Computed values

We ran DFT (r2SCAN) on the lanthanum platinum silicide La2PtSi3 (P6/mmm, No. 191) and found that its mean Bader charge (La) is 1.55 e, its mean Bader charge (Pt) is -1.76 e and its mean Bader charge (Si) is -0.45 e.

When V4O7F5 (P1, No. 1) is calculated with r²SCAN+U, the mean Bader charge (V) is 2.38 e, the mean Bader charge (O) is -0.87 e and the mean Bader charge (F) is -0.70 e.

When AgBrF5 (P-1) is calculated with r²SCAN+rVV10, the mean Bader charge (Ag) is 1.30 e, the mean Bader charge (Br) is 1.56 e and the mean Bader charge (F) is -0.57 e.

We ran DFT (r2SCAN) on Ca3Au14Bi intermetallic (P3m1, No. 156) and found that its mean Bader charge (Ca) is 1.49 e, its mean Bader charge (Au) is -0.33 e and its mean Bader charge (Bi) is 0.11 e.

When HfZrAl intermetallic (P6_3/mmc, No. 194) is calculated with DFT (r2SCAN), the mean Bader charge (Hf) is 0.43 e, the mean Bader charge (Zr) is 0.73 e and the mean Bader charge (Al) is -1.16 e.

When the indium uranium bromide In3UBr7 (P1, No. 1) is calculated with r²SCAN+U, the mean Bader charge (In) is 0.75 e, the mean Bader charge (U) is 2.26 e and the mean Bader charge (Br) is -0.64 e.

When YSb3O9 (P2_1/m, No. 11) is calculated with DFT (r2SCAN), the mean Bader charge (Y) is 2.31 e, the mean Bader charge (Sb) is 3.12 e and the mean Bader charge (O) is -1.30 e.

We ran r²SCAN+rVV10 on the rubidium lanthanum silver sulfide RbLa2AgS4 (Cmcm, No. 63) and found that its mean Bader charge (Rb) is 0.82 e, its mean Bader charge (Ag) is 0.27 e, its mean Bader charge (La) is 1.91 e and its mean Bader charge (S) is -1.23 e.

We ran r²SCAN+rVV10 on Sb17S27 (P1, No. 1) and found that its mean Bader charge (Sb) is 1.28 e and its mean Bader charge (S) is -0.81 e.

We ran r²SCAN+rVV10 on the lanthanum iron telluride La6FeTe2 (P-62m, No. 189) and found that its mean Bader charge (La) is 0.77 e, its mean Bader charge (Fe) is -1.55 e and its mean Bader charge (Te) is -1.53 e.

We ran DFT (r2SCAN) on CmAg5 (F-43m, No. 216) and found that its mean Bader charge (Cm) is 1.47 e and its mean Bader charge (Ag) is -0.29 e.

When Cd2Sb3Br (C2/c, No. 15) is calculated with r²SCAN+rVV10, the mean Bader charge (Cd) is 0.50 e, the mean Bader charge (Sb) is -0.13 e and the mean Bader charge (Br) is -0.63 e.

We ran DFT (r2SCAN) on Sr2Ge3O8 (P2_1/c, No. 14) and found that its mean Bader charge (Sr) is 1.69 e, its mean Bader charge (Ge) is 2.44 e and its mean Bader charge (O) is -1.33 e.

We ran DFT (r2SCAN) on Ca6IrPt intermetallic (P-31c, No. 163) and found that its mean Bader charge (Ca) is 1.10 e, its mean Bader charge (Ir) is -3.57 e and its mean Bader charge (Pt) is -3.03 e.

When C5H12N2O3 (P2/c, No. 13) is calculated with r²SCAN+rVV10, the mean Bader charge (C) is 0.79 e, the mean Bader charge (H) is 0.19 e, the mean Bader charge (O) is -1.19 e and the mean Bader charge (N) is -1.34 e.

When Cu5Au6Al intermetallic (P2/m, No. 10) is calculated with DFT (r2SCAN), the mean Bader charge (Cu) is 0.34 e, the mean Bader charge (Au) is -0.61 e and the mean Bader charge (Al) is 1.98 e.

We ran DFT (r2SCAN) on VMn3Ir12 intermetallic (P4/mmm, No. 123) and found that its mean Bader charge (V) is 1.42 e, its mean Bader charge (Mn) is 1.03 e and its mean Bader charge (Ir) is -0.37 e.

When C10H11Cl5N2Re (P2_1/m, No. 11) is calculated with r²SCAN+rVV10, the mean Bader charge (N) is -1.35 e, the mean Bader charge (H) is 0.15 e, the mean Bader charge (Re) is 1.88 e, the mean Bader charge (C) is 0.20 e and the mean Bader charge (Cl) is -0.58 e.

When Ti2TaW2Mo4 (C2/m) is calculated with DFT (r2SCAN), the mean Bader charge (Ti) is 1.18 e, the mean Bader charge (Ta) is 0.57 e, the mean Bader charge (W) is -0.59 e and the mean Bader charge (Mo) is -0.44 e.

We ran DFT (r2SCAN) on La2Pd3Ga intermetallic (Fmmm, No. 69) and found that its mean Bader charge (La) is 1.55 e, its mean Bader charge (Pd) is -0.99 e and its mean Bader charge (Ga) is -0.12 e.

We ran DFT (r2SCAN) on LaMg4Sn2 intermetallic (P4_2/mnm, No. 136) and found that its mean Bader charge (La) is 1.41 e and its mean Bader charge (Sn) is -2.89 e.

We ran DFT (r2SCAN) on Sr5Zn4 intermetallic (C2/m, No. 12) and found that its mean Bader charge (Sr) is 1.17 e and its mean Bader charge (Zn) is -1.47 e.

When Ta4MoCr intermetallic (P4/mmm, No. 123) is calculated with DFT (r2SCAN), the mean Bader charge (Ta) is 0.22 e, the mean Bader charge (Mo) is -0.61 e and the mean Bader charge (Cr) is -0.27 e.

When Pd6Pt3Ga (P21/m) is calculated with DFT (r2SCAN), the mean Bader charge (Pd) is -0.04 e, the mean Bader charge (Pt) is -0.17 e and the mean Bader charge (Ga) is 0.74 e.

We ran r²SCAN+rVV10 on LaBi2 intermetallic (Cmmm, No. 65) and found that its mean Bader charge (La) is 1.43 e and its mean Bader charge (Bi) is -0.71 e.

When the magnesium titanium iridium boride Mg2TiIr5B2 (P4/mbm, No. 127) is calculated with DFT (r2SCAN), the mean Bader charge (Mg) is 1.67 e, the mean Bader charge (Ti) is 1.56 e, the mean Bader charge (Ir) is -1.03 e and the mean Bader charge (B) is 0.12 e.

When the rubidium cobalt palladium chloride Rb2CoPdCl6 (R-3m, No. 166) is calculated with r²SCAN+U, the mean Bader charge (Rb) is 0.88 e, the mean Bader charge (Co) is 1.27 e, the mean Bader charge (Pd) is 0.89 e and the mean Bader charge (Cl) is -0.65 e.

We ran DFT (r2SCAN) on the zirconium titanium germanide ZrTiGe (P-62m, No. 189) and found that its mean Bader charge (Zr) is 1.17 e, its mean Bader charge (Ti) is 0.94 e and its mean Bader charge (Ge) is -2.10 e.

We ran DFT (r2SCAN) on Pd4Pt5 (Immm) and found that its mean Bader charge (Pd) is 0.09 e and its mean Bader charge (Pt) is -0.07 e.

When the yttrium rhodium silicide Y4Rh3Si (Pmm2, No. 25) is calculated with DFT (r2SCAN), the mean Bader charge (Y) is 1.60 e, the mean Bader charge (Rh) is -1.72 e and the mean Bader charge (Si) is -1.25 e.

We ran DFT (r2SCAN) on Ag3InCl6 (P21/c) and found that its mean Bader charge (Ag) is 0.65 e, its mean Bader charge (In) is 1.73 e and its mean Bader charge (Cl) is -0.61 e.

We ran r²SCAN+U on Sr2TiF7 (P21/c) and found that its mean Bader charge (Sr) is 1.74 e, its mean Bader charge (Ti) is 2.20 e and its mean Bader charge (F) is -0.81 e.